Cu2GeTe2Se (space group Cc), (13-3) surface
functional: r²SCAN
surface energy: 0.35 J m⁻²

cubic TaZn$_{3}$ (space group Pm$\bar{3}$m), (310) slab
functional: r²SCAN
surface energy: 2.16 J m⁻²

monoclinic Ba$_{24}$FeO$_{40}$Sn$_{7}$ (space group C2), (10$\bar{1}$) slab
functional: r²SCAN
surface energy: 0.76 J m⁻²

orthorhombic Ga$_{5}$Ti$_{2}$ (space group Cmcm), (041) slab
functional: r²SCAN
surface energy: 1.44 J m⁻²

monoclinic Ag$_{4}$Al$_{7}$ (space group C2/m), (311) slab
functional: r²SCAN
surface energy: 0.76 J m⁻²

rhombohedral CHf$_{2}$N (space group R$\bar{3}$m), (10$\bar{1}$4) slab
functional: r²SCAN
surface energy: 1.74 J m⁻²

rhombohedral Au$_{31}$NaS$_{16}$ (space group R$\bar{3}$m), (0001) slab
functional: r²SCAN
surface energy: 0.50 J m⁻²

wurtsalt N$_{2}$ZnZr, (10$\bar{1}$1) slab
functional: r²SCAN
remark: may be polar
surface energy: 1.62 J m⁻²

rhombohedral O$_{21}$Si$_{6}$Sr$_{7}$Zr (space group R$\bar{3}$), (3$\bar{2}$$\bar{1}$2) slab
functional: r²SCAN
surface energy: 1.07 J m⁻²

ScIrAl5 (space group P4/mmm), (101) surface
functional: r²SCAN
surface energy: 1.61 J m⁻²

tetragonal Ag$_{16}$Se$_{32}$Si$_{7}$TiZn$_{8}$ (space group I$\bar{4}$), (121) slab
functional: r²SCAN
surface energy: 0.41 J m⁻²

orthorhombic AuGa$_{2}$Tm (space group Cmcm), (010) slab
functional: r²SCAN
surface energy: 0.89 J m⁻²

cubic Ba$_{2}$BiDyO$_{6}$ (space group Fm$\bar{3}$m), (210) slab
functional: r²SCAN
surface energy: 1.25 J m⁻²

HfPtAl (space group P-62m), (11-20) surface
functional: r²SCAN
surface energy: 2.00 J m⁻²

Th2Hg (space group I4/mcm), (112) surface
functional: r²SCAN
surface energy: 1.11 J m⁻²

ZrNbGe (space group Pnma), (102) surface
functional: r²SCAN
surface energy: 2.26 J m⁻²

rhombohedral InKO$_{2}$ (space group R$\bar{3}$m), (10$\bar{1}$7) slab
functional: r2SCAN+rVV10
surface energy: 0.88 J m⁻²

tetragonal BeCd$_{3}$Se$_{4}$ (space group I$\bar{4}$2m), (110) slab
functional: r²SCAN
surface energy: 0.39 J m⁻²

monoclinic Au$_{4}$Ca$_{5}$ (space group P2$_{1}$/c), (100) slab
functional: r²SCAN
surface energy: 0.64 J m⁻²

icosahedral boron arsenide (AsB$_{6}$), (01$\bar{1}$2) slab
functional: r2SCAN+rVV10
surface energy: 2.59 J m⁻²

orthorhombic BaGa$_{3}$LaO$_{7}$ (space group Cmm2), (100) slab
functional: r²SCAN
surface energy: 1.27 J m⁻²

orthorhombic Al$_{3}$La$_{2}$Pd$_{4}$ (space group Cmce), (021) slab
functional: r²SCAN
surface energy: 1.16 J m⁻²

L12-ordered CoPt$_{3}$, (221) slab
functional: r2SCAN+rVV10
surface energy: 2.37 J m⁻²

Sc2PdGe (space group Fm-3m), (110) surface
functional: r²SCAN
surface energy: 1.14 J m⁻²